Simulation summary

DFT-LDA predicts that a (100) slab of monoclinic Si5C3Ge2 (C2) (3.8-Å-thick slab) (remark: doubtful: it includes the strain energy of another functional's geometry) has a specific surface energy of 1.82 J/m².